Compound, Space group, Functional, Remark, Result
Ti3O3N2, "Cmcm, no. 63", DFT-r2SCAN, -, ⟨q_Bader⟩(Ti) 2.23 e; ⟨q_Bader⟩(O) -1.23 e; ⟨q_Bader⟩(N) -1.51 e
Sr4Cu2Fe3O8Se2, "I4/mmm, no. 139", DFT-r2SCAN, "metallic, and in good metals electrons carry most of the heat", ratio of bulk to shear moduli (K/G) 1.78; longitudinal sound velocity 5.18 km s⁻¹; transverse acoustic velocity 2.93 km s⁻¹; average elastic wave velocity v_m 3.26 km s⁻¹; T_Debye 399 K; minimum lattice thermal conductivity 1.0 W/(m K)
La2Pd4AgSi3, "P-4m2, no. 115", DFT-r2SCAN, -, E_form -0.81 eV/atom
LaTcSi, "P4/nmm, no. 129", DFT-r2SCAN, -, imaginary part of the dielectric constant due to interband transitions at 3 eV 14; imaginary part of the dielectric constant due to interband transitions at 5 eV 11
Ag4ZnIn, C2/m, DFT-r2SCAN, "metallic, and in good metals electrons carry most of the heat", ratio of bulk to shear moduli (K/G) 3.67; longitudinal sound velocity 3.63 km s⁻¹; transverse acoustic velocity 1.62 km s⁻¹; average elastic wave velocity v_m 1.83 km s⁻¹; T_Debye 210 K; minimum lattice thermal conductivity 0.57 W/(m K)
La2Ir2Ag, "Immm, no. 71", DFT-r2SCAN, elastically unstable, elastic stiffness constant C11 131 GPa; elastic stiffness constant C12 82.3 GPa; elastic stiffness constant C13 62.1 GPa; elastic stiffness constant C22 132 GPa; elastic stiffness constant C23 47.8 GPa; elastic stiffness constant C33 154 GPa
Ca4ZnGa3, "Pmm2, no. 25", DFT-r2SCAN, -, per-atom electron population of the occupied Zn(3d) states 10; Zn 3d-band center vs. E_F (occupied states) -7.21 eV; per-atom electron population of the occupied Ga(4s) states 1.5; Ga 4s-band center vs. E_F (occupied states) -5.94 eV; per-atom electron population of the occupied Ga(4p) states 3.0; Ga 4p-band center vs. E_F (occupied states) -1.60 eV
Tl2PbBeCl6, R3, r2SCAN+rVV10, -, electron effective mass 1.90 m₀
Ag2TiI6O18, "R-3, no. 148", DFT-r2SCAN, -, energy separation ΔE to the next valence band 0.00 eV
Ni6GeAs, "P4/mmm, no. 123", DFT-r2SCAN, -, optical absorption per unit volume of a small spherical particle in water between 400 and 700 nm 17 μm²/μm³; optical absorption per unit volume of a small spherical particle in water between 700 and 1350 nm 2.1 μm²/μm³
KAgPuBr5, "C2/c, no. 15", r2SCAN+U, -, Pu 5f-band center vs. VBM (occupied states) -0.69 eV; per-atom electron population of the occupied Br(4p) states 5.4; Br 4p-band center vs. VBM (occupied states) -2.17 eV
Ta2RuPt, "I4/mmm, no. 139", DFT-r2SCAN, -, (ρλ)_max (worst transport axis) 13.2 ×10⁻¹⁶ Ω m²
GdAu2(SO4)4, "C2/m, no. 12", DFT-r2SCAN, -, per-atom electron population of the occupied Gd(5d) states 1.1; Gd 5d-band center vs. VBM (occupied states) -6.47 eV; per-atom electron population of the occupied Gd(4f) states 7.0; Gd 4f-band center vs. VBM (occupied states) -4.77 eV; per-atom electron population of the occupied Au(5d) states 9.1; Au 5d-band center vs. VBM (occupied states) -4.11 eV
FrGa(SO4)2, "P-3, no. 147", r2SCAN with spin–orbit coupling, -, valence-band spin-splitting energy 0.00 meV; valence-band spin-splitting strength α_v 0.00 eV Å; spin splitting of the conduction band 0.00 meV; linear spin-splitting coefficient of the conduction band 0.00 eV Å
DyTi2Ga4, "I4/mmm, no. 139", DFT-r2SCAN, -, maximum sphere-projected spin moment m_s without 4f moments 0.76 Bohr magnetons
Y2Mn3Ge4, "Cmce, no. 64", DFT-r2SCAN, -, total magnetic moment per atom 0.38 μB/atom